Simulation summary

compound  system  theory  remark  activation energy relative to the separately adsorbed reactants [eV]
the reaction CH3C(O)2CHC(CH3)O* + O* → CH3C(O)2CHC(CH2)O* + OH* on Mo(111)  -  RPBE//rev-vdW-DF2  -  0.47
reaction Rh(acac)(cod)* + O* → Rh(cyclo[CH2CH2CHCHCH2CHCHCH])(acac)* + OH* on Rh(211)  acac: acetylacetonate, cod: 1,5-cyclooctadiene  rev-vdW-DF2  this method missed its lab check; further bonds break past the saddle  1.34
Al(C$_{2}$H$_{5}$)$_{3}$F(ads) + TiF$_{3}$(ads) → Al(C$_{2}$H$_{5}$)$_{2}$F(ads) + Ti(C$_{2}$H$_{5}$)F$_{3}$(ads) on Al-terminated γ-TiAl(110)  -  optB88-vdW//rev-vdW-DF2  the same calculation in rev-vdW-DF2 missed its lab check; a lower minimum lies just before the saddle  0.66
surface reaction CCCHCHO* + O* ⟶ CCCHCO* + OH* on the Cu(111) slab  -  optB88-vdW//rev-vdW-DF2  the same calculation in rev-vdW-DF2 missed its lab check  1.55
the reaction CH3CHC(O)CHCCC* + O* → CH2CHC(O)CHCCC* + OH* on Ir(211)  -  r2SCAN+rVV10//rev-vdW-DF2  the same calculation in rev-vdW-DF2 missed its lab check  2.09
Al(C$_{2}$H$_{5}$)$_{2}$* + CuI* -> Al(C$_{2}$H$_{5}$)$_{2}$I* + Cu* on Al-terminated θ-CuAl$_{2}$ (001)  -  rev-vdW-DF2  this method missed its lab check  0.57
the reaction cymene* + O* → cyclo[C(C(CH3)2)CHCHC(CH3)CHCH]* + OH* on Ru(10-11)  cymene: p-cymene  RPBE//rev-vdW-DF2  the barrier may be too low, as DFT didn't follow the whole path  1.22
the reaction SiH4* + Cl* → SiH3* + HCl* on Si-terminated hexagonal MoSi2(10-11)  -  rev-vdW-DF2  this method missed its lab check  1.73
elementary step AlH(CH$_{3}$)$_{2}$* + ScCl$_{3}$* → AlH(CH$_{3}$)$_{2}$Cl* + ScCl$_{2}$* on Al/Sc-terminated Al$_{3}$Sc(111)  -  optB88-vdW//rev-vdW-DF2  the same calculation in rev-vdW-DF2 missed its lab check; the saddle has no imaginary mode on a rigid slab  1.07
surface step AlH(CH3)2F* + RuF4* → Al(CH3)2F* + RuHF4* on the aluminum-terminated (100) face of RuAl  -  RPBE//rev-vdW-DF2  the barrier may be too low, as DFT didn't follow the whole path; a much lower path may exist  1.44
elementary step AlH$_{3}$* + CoCl$_{2}$* → AlH$_{3}$Cl* + CoCl* on Al/Co-terminated CoAl(110)  -  rev-vdW-DF2  this method missed its lab check; the program warned about an electronic state; only an estimate, as no saddle converged; the top lies below the separated reactants or products  -0.06
reaction Ni(dmap)2* + H* → Ni(dmap)* + Hdmap* on Al/Ni-terminated NiAl(110)  Hdmap: 1-dimethylamino-2-propanol, dmap: 1-dimethylamino-2-propoxide  rev-vdW-DF2  this method missed its lab check; a lower path, on which other bonds change too, may exist; only an estimate, as no saddle converged  0.47